Formula & Space group & System & Method & Result \\
\hline
V$_2$Se & P4/nmm, no. 129 & +2.4% uniaxial strain parallel to [001] & TPSS & density of states N(E) averaged over approximately E$_F$ ± 0.2 eV 0.848 states/eV per atom \\
Kr & P6$_3$/mmc, no. 194 & +1% uniaxial strain parallel to [1$\bar{1}$00] & r2SCAN+D3(BJ) & volume per atom 46.6 Å^3/atom \\